Relaxed structures from a DFT study of La on Hf's site next to interstitial Cu in HfO2 (P21/c)

They can include metastable forms, forms that only their symmetry keeps from distorting, and reference structures, such as a clean host or a free molecule. Many lattices were held, and may come from another functional. Learned potentials proposed many of the starting structures, and made any amorphous part.

A supercell with the defect (1 Cu, 47 Hf, 1 La and 96 O atoms, charge -1, net moment 1 μB), relaxed in HSE06:
145
Lattice="-4.2489 10.3633 -5.2169 4.2489 10.3633 5.2169 11.0918 -5.1816 -5.2374" pbc="T T T"
Hf 7.797 5.358 -8.918
O 6.306 6.367 -7.802
O 6.663 3.797 -7.734
O 6.721 9.108 -7.607
O 8.512 0.93 -7.098
O 3.386 6.054 -7.048
O 8.584 6.089 -7.044
O 8.503 11.26 -7.047
Hf 5.107 4.957 -6.744
Hf 5.063 10.187 -6.732
Hf 7.324 2.36 -6.322
Hf 7.332 7.547 -6.288
Hf 2.204 7.561 -6.318
O 8.713 -1.486 -6.07
O 3.921 3.433 -6.062
O 3.93 8.631 -6.054
O 9.028 3.48 -6.035
O -1.194 8.631 -6.032
O 9.042 8.649 -6.018
O 5.732 1.265 -5.351
O 10.834 1.281 -5.35
O 0.628 6.445 -5.344
O 5.729 6.445 -5.307
O 10.875 6.434 -5.326
O 0.609 11.614 -5.318
O 5.729 11.639 -5.335
O 10.857 11.594 -5.339
O 6.215 3.939 -5.124
O 1.111 9.109 -5.109
O 6.206 9.11 -5.081
O 8.016 1.764 -4.417
O 2.936 6.94 -4.438
O 8.055 6.897 -4.42
O -2.198 12.106 -4.414
O 2.901 12.113 -4.384
O 8.031 12.084 -4.421
Hf 4.654 2.815 -4.16
Hf 9.762 2.803 -4.161
La 9.722 -2.441 -4.086
Hf -0.44 7.973 -4.143
Hf 4.656 7.993 -4.14
Hf 9.767 8.004 -4.15
Hf 9.765 13.147 -4.13
Hf -0.482 13.166 -4.136
Hf 4.631 13.162 -4.148
Hf 6.84 0.249 -3.677
Hf 11.976 0.216 -3.717
Hf 1.78 5.404 -3.73
Hf 6.854 5.4 -3.7
Hf 11.983 5.386 -3.709
Hf 1.753 10.579 -3.689
Hf 6.854 10.575 -3.705
Hf 12 10.59 -3.716
Hf 6.828 15.708 -3.697
O 3.53 4.36 -3.469
O 8.581 4.317 -3.434
O -1.595 9.485 -3.411
O 3.484 9.516 -3.431
O 8.558 9.488 -3.427
O 3.485 14.7 -3.437
O 8.611 14.7 -3.445
O 8.546 -0.677 -3.347
O 5.273 1.356 -2.721
O 10.422 1.36 -2.726
O 0.214 6.52 -2.73
O 5.298 6.53 -2.723
O 10.403 6.515 -2.734
O 0.204 11.702 -2.715
O 5.291 11.694 -2.74
O 10.399 11.677 -2.734
O 5.296 16.866 -2.716
O 0.846 3.88 -2.624
O 5.778 -1.336 -2.498
O 5.789 3.853 -2.506
O 10.898 3.854 -2.518
O 0.694 9.021 -2.497
O 5.773 9.031 -2.492
O 10.838 9.039 -2.537
O 0.671 14.204 -2.492
O 5.769 14.186 -2.529
O 2.516 0.864 -1.824
O 7.577 6.036 -1.815
O 12.679 5.984 -1.756
O 2.518 6.065 -1.831
O 2.486 11.212 -1.786
O 7.591 11.222 -1.817
O 2.493 16.386 -1.799
O 7.555 0.899 -1.749
Hf -0.86 4.936 -1.595
Hf 9.293 4.942 -1.55
Hf 4.214 -0.211 -1.525
Hf 4.211 4.969 -1.543
Hf -0.86 10.149 -1.511
Hf 4.211 10.146 -1.531
Hf 9.3 10.161 -1.542
Hf -0.894 15.33 -1.528
Hf 4.22 15.329 -1.541
Hf 1.318 2.397 -1.132
Hf 6.399 2.393 -1.074
Hf 11.549 2.37 -1.104
Hf 1.324 7.539 -1.087
Hf 6.423 7.556 -1.092
Hf 11.344 7.573 -1.069
Hf 1.334 12.742 -1.072
Hf 6.439 12.741 -1.112
Hf 1.342 17.895 -1.078
O 3.078 3.442 -0.832
O 13.282 3.422 -0.811
O 8.137 3.452 -0.809
O 3.045 8.633 -0.809
O 8.127 8.637 -0.819
O 3.066 13.799 -0.841
O -0.126 1.094 -0.183
O 4.855 6.43 -0.12
O 9.794 6.416 -0.149
O 4.894 11.622 -0.149
O 0.352 4.014 -0.001
O 5.397 14.315 0.034
O 5.345 3.932 0.118
O 10.459 3.918 0.082
O 0.255 9.111 0.12
O 5.34 9.106 0.105
O 10.376 9.116 0.111
O 0.26 14.277 0.118
O 0.255 19.391 0.126
O 12.014 6.888 0.733
O 2.073 6.889 0.791
O 7.125 6.929 0.821
O 2.086 12.09 0.835
O 7.184 12.1 0.783
O 2.074 17.285 0.791
Hf 3.851 13.186 1.042
Hf 3.788 7.968 1.066
Hf 8.865 7.969 1.091
Hf 5.993 5.387 1.522
Hf 6.04 10.574 1.493
O 2.679 14.776 1.693
O 2.614 4.316 1.806
O 2.611 9.472 1.808
O 7.735 9.493 1.802
O 4.505 11.621 2.428
O 4.437 6.501 2.496
O 4.938 8.983 2.712
Cu 2.778 12.698 3.345
Hf 3.402 10.025 3.694
